Calculated properties

Crystal, Space group, System, Theory, Remark, Result
FeZn2, I4/mmm, "(110) surface, 9.1 Å film", r2SCAN, doubtful, spin polarisation near the Fermi level -43.87 %
Ga2Te5, "C2/m, No. 12", -, BEEF-vdW, -, bulk modulus 10 GPa
WSi7GeC7, Cm, middle pair, r2SCAN+SOC, -, density of states within about 0.4 eV of the Fermi level 0.200 states/eV per atom
CuBC4N4, P-43m, -, DD-RSH-CAM, -, theoretical widest gap near the Fermi level 7.297 eV; theoretical gap between filled and empty levels 7.297 eV
BiMgZn, -, "neutral magnesium antisite on the bismuth site in a sheet, 24-atom supercell", r2SCAN, -, height between the outermost atoms 4.733 Å; mean outward shift of the defect site's first shell of neighbours -0.097 Å; largest shift of a host atom 0.264 Å
O2V(100) surface, "I4/m, No. 87", thickness t = 5.0 Å, SOGGA, -, density of states within about 0.2 eV of the Fermi level 0.537 states/eV per atom; spin polarisation near the Fermi level 98.33 %; largest spin moment on one atom 1.388 μB
Si8Ti3W, "C222, No. 21", "neutral silicon vacancy defect (next to 5 Si, 3 Ti and 2 W), 24-atom supercell", GAM, -, density of states within about 0.4 eV of the Fermi level 0.415 states/eV per atom
AuCuSi2Y(100) surface, "I-4m2, No. 119", thickness t = 6.1 Å, r2SCAN+SOC, doubtful, density of states within about 0.2 eV of the Fermi level 0.468 states/eV per atom